Calculated properties

| formula | symmetry | case | theory | remark | result |
|---|---|---|---|---|---|
| zero-bias junction of w-Al0.75Y0.25N(0001) with N-terminated HfN(111) on both sides | - | monodomain film with 8 cation planes and abrupt contacts, minority cation ordered in zigzag chains, mismatch taken up by straining the rocksalt HfN, contact at the tail end of P | r2SCAN+rVV10 | not checked against measurements; an electrode reconstructed; the film reconstructed here | interlayer spacing between the last cation layer of the film and the first electrode layer 3.19 Å; out-of-plane buckling of the electrode's atomic layer adjacent to the film 0.15 Å; Bader charge per unit area of the electrode half nearer the interface 3.17 e/nm²; average Bader charge of the film's outermost N atoms -2.15 e; maximum N–cation rumpling at the film's termination (positive for N outward) 0.55 Å |
| cubic GaP | - | O dopant on a P site, charge +1, C3v symmetry, local vibrational mode: the highest of 2 found about its light atoms, 2-fold degenerate | r2SCAN | may lie within the host's longitudinal optical band | ν_harm 414 cm⁻¹; harmonic vibrational frequency (64-site supercell, single k-point) 411 cm⁻¹ |
| SiH2Cl2* → SiH2Cl* + Cl* on Co/Si-terminated CoSi(100) with 3.4 preadsorbed CH2CHCH2 per nm² | - | A = 1.17 nm² | harmonic transition-state theory on optB88-vdW//rev-vdW-DF2 | the same calculation in rev-vdW-DF2 missed its lab check on clean surfaces' barriers; the layer rearranges into a higher form than its reference, and a lower one may exist; an adsorbed state may be short-lived; it may split as it lands; the saddle has no imaginary mode on a rigid slab | lg(k_fwd/s⁻¹) at 200 °C 8.1; lg(k_fwd/s⁻¹) at 300 °C 8.9; lg(k_fwd/s⁻¹) at 400 °C 9.4 |
| 4H-SiC | P63mc, no. 186 | pair made of a P dopant on a Si site and a Cl dopant on a C site, 4H polytype, charge -1, spin 1/2, on the hexagonal site of C and the quasi-cubic site of Si, about C1 symmetry, nucleus: Cl with 2 Si at 2.11 to 2.41 Å, part of the defect, 2.41 Å from the atom with the most spin | HSE06 | - | CQ(³⁵Cl) -24.5 MHz; η 0.62; spin-up minus spin-down electron count in the atom's Voronoi cell 0.021 electrons; l = 0 projected spin population in the atom's PAW sphere 0.003 electrons; p-orbital spin population in the atom's PAW sphere 0.011 electrons; d-orbital spin population in the atom's PAW sphere 0.002 electrons |
| α-cristobalite SiO2(101) with 4.9 single silanols per nm² | - | reaction O-SiH2(NHtBu)* + HCOOH → O-SiH2(O2CH)* + tBuNH2 (co-reactant's ligand exchange; following O-H* + SiH2(NHtBu)2 → O-SiH2(NHtBu)* + tBuNH2; the grafted Si is bonded to one O of the surface), 1.63 nm² cell | r2SCAN+rVV10 | the saddle covers only a later part of the step; charges from the smooth valence density | net Bader charge of the reacting Si at the TS 2.93 e; net Bader charge of the reacting N at the TS -1.45 e; net Bader charge of the reacting H at the TS 0.55 e |
| amorphous In-Zn oxide (In:Zn = 1:3) | - | nearest metal to an H on metal at an O vacancy holding two H (charge +2) | HSE06 on r2SCAN geometries | such values missed their lab check; a learned potential made the glass | average magnitude of C_Q(⁶⁷Zn) over 5 such Zn sites 16.3 MHz; 5-site minimum of the magnitude of C_Q = eQV_zz/h for Zn-67 where the atom in question is Zn 11.6 MHz; ⁶⁷Zn NMR quadrupolar coupling magnitude abs(C_Q), highest of 5 Zn sites 24.9 MHz; standard deviation (1σ) of the magnitude of the ⁶⁷Zn quadrupolar coupling constant C_Q over 5 Zn sites 5.3 MHz |
| quartz-type GeO2 | - | pair made of a P dopant on a Ge site and a Hf dopant on a Ge site, charge +1, C1 symmetry, local vibrational mode: the 7th highest of 9, mostly of atoms other than the defect's P, in a phonon gap | r2SCAN | its lab check passed, but had no case like this | ν_harm 413 cm⁻¹ |
| V_Ga near the interface of pseudomorphic Al0.5Ga0.5N on GaN(0001) | - | GaN side of interface 1, the Ga-face (0001) of GaN facing Al0.5Ga0.5N, 6.2 Å in, 4 N neighbours | HSE06 | one site in one model; this method missed its lab check | U_eff = E(q+1) + E(q−1) − 2E(q) at q = -1 0.43 eV; U_eff = E(q+1) + E(q−1) − 2E(q) at q = -2 0.41 eV |
| hydroxylated monoclinic HfO2(-111), with 2.3 terminal OH and 2.3 bridging OH per nm² | - | those unreacted O-H bonds that were held in place (3 per cell) around the step O-H* + Hf(OMe)4 → O-Hf(OMe)3* + MeOH, 1.3 nm² cell | finite-field PBEsol | not checked against measurements; each bond is taken as a local mode | total IR absorption intensity of these bonds' stretches in the step's initial state (E-field along the surface normal) 62 km/mol |
| clean InAs(110) surface | - | recoil ejection of As from the surface, arsenic at the very top of the slab, attached through 3 As–In bonds, recoiling perpendicularly outward, 0 K, 1.57 nm² cell | r2SCAN molecular dynamics | not checked against measurements | outward E_kin of As after escape (estimate for 6.863 eV recoil) 0.58 eV; outward E_kin of As after escape (estimate for 7.364 eV recoil) 1.31 eV |
| interstitial H in amorphous In-Mg-O with an In/Mg atomic ratio of 5/1 | - | Δμ = 0 relative to ½H2, EF = CBM, sample 3 with 145 atoms | HSE06 | a learned potential made the glass; not checked against measurements | defect formation energy at the lowest-energy site, q = +1 -1.46 eV; minimum formation energy across sites in the -1 charge state, excluding non-hydride configurations at -1 1.26 eV |
| In-Zn-O in the amorphous phase (In:Zn at. ratio 2:1) | - | In atom (bonded to 5 O at 2.05 to 2.34 Å), defect-free, melt-quenched sample 8 | r2SCAN with semicore states | such values missed their lab check, which had only other elements; a learned potential made the glass | ¹¹⁵In quadrupolar coupling constant C_Q -265 MHz |
| B_Si–H near the interface of HfO2/SiO2 on Si0.75Ge0.25(001) biaxially strained to Si | - | 0.0 Å below interface 1 on the Si0.75Ge0.25 side, top SiO2/Si0.75Ge0.25(001) interface | HSE06 | one site in one model | integrated spin density in charge state 0 0.00 Bohr magnetons |
| reaction AlH(N(CH3)3)* → AlH* + N(CH3)3* on Al/Cu-terminated θ-CuAl2(101) | - | - | harmonic transition-state theory on rev-vdW-DF2 | this method missed its lab check on barriers | lg(k_fwd/s⁻¹) at 200 °C 5.8; lg(k_fwd/s⁻¹) at 300 °C 7.2; lg(k_fwd/s⁻¹) at 400 °C 8.2; log10(k_rev/s⁻¹) at 300 °C, per site at unit coverages 8.2 |
| amorphous Ti72W18N10 | - | melt-quenched | PBEsol | a learned potential made the glass | DOS at EF 1.1 states/(eV atom) |
| *MoOCl3 → *MoOCl2 + *Cl on Mo(110) predosed with hydrogen to 10.7 atoms nm⁻² | - | A = 1.12 nm² | rev-vdW-DF2 | the barrier may be too low, as DFT didn't follow the whole path | TS Mo···Cl distance (bond cleavage) 2.76 Å; ν_imag of the transition state (magnitude, slab frozen) 34 cm⁻¹; net atomic Bader charges summed over the adsorbate in the transition state -1.64 e; ZPE(TS) − ZPE(reactant state) -0.01 eV |
| Y atom occupying an Ti site in amorphous Ti38B25N37 | - | mean value over the sites sampled | RPBE on r2SCAN geometries | not checked against measurements; a learned potential made the glass; sites were chosen for an easy hop of the host's atom | migration barrier into a neighboring Ti vacancy 0.31 eV |
| β-Si3N4(0001) (NH2: 6.0 nm⁻², NH: 6.0 nm⁻²) | - | band of the antisymmetric Si-Cl stretch of Cl bonded to Si (mixed with the symmetric Si-N stretch of NH bonded to two Si; 2 modes per cell) at the reacting site after the step N-H* + SiCl4 → N-SiCl3* + HCl, simulation cell of 1.5 nm² | r2SCAN+rVV10 | not checked against measurements; the product may have lower forms; less sure, as it couples to atoms that were held | IIR per cell (E ⊥ surface) 2.5 km/mol |
| sellaite (MgF2) | - | C dopant on a Mg site | DD-RSH-CAM | - | shortest C–F bond length, q = -4 1.88 Å; off-center displacement of C (charge state -4) 1.91 Å |
| reaction Ru(EtCp)2* → Ru(cyclo[C(CH2CH3)CCHCHCH])(EtCp)* + H* on Ru(10-15) | - | - | harmonic transition-state theory on rev-vdW-DF2 | this method missed its lab check on barriers; an adsorbate's ring lies on the surface, and has nearly left its metal; the barrier may be too low, as DFT didn't follow the whole path | lg(k_fwd/s⁻¹) at 200 °C 6.9; lg(k_fwd/s⁻¹) at 300 °C 7.9; lg(k_fwd/s⁻¹) at 400 °C 8.6; log10(k_rev/s⁻¹) at 300 °C, per site at unit coverages -12.4 |
| gaseous GeH3(vinyl) | - | name: vinylgermane | binary-encounter-Bethe (BEB) theory on G0W0 levels//ωB97X-D3(BJ) | this method missed its lab check | total electron-impact ionization cross section at the peak 9.96 Å² |
| a free-standing (0001) film of 7 cation layers cut from wurtzite (P63mc) GaN | - | 2×2 cell, with 3 × (OH⁻ added on the positive face and H⁺ added on the negative face), doped with 1 In for Ga per 35 Å² cell, dopants in the outermost cation layer at the polarization's negative face | r2SCAN on r2SCAN+rVV10 geometries | the same calculation in r2SCAN+rVV10 missed its lab check | segregation energy per In atom from the film center, negative if favored 0.018 eV per In |
| single Sn_Si defect 0.4 Å beneath the Si-terminated ZrSi2(021) surface | - | axis convention c < a < b | BEEF-vdW on rescaled rev-vdW-DF2 geometries | the same calculation in rev-vdW-DF2 missed its lab check on pure metals; reference state: not fully relaxed | E_seg (vs. equivalent site 5.3 Å deep, negative when this site is preferred) -1.18 eV |
| In-Zn-O in the amorphous phase (In:Zn at. ratio 1:5) | - | O atom (bonded to 1 In and 3 Zn at 1.97 to 2.10 Å), defect-free, melt-quenched sample 6 | LAK on r2SCAN geometries | such values missed their lab check; a learned potential made the glass | C_Q (e²qQ/h) of ¹⁷O 2.47 MHz |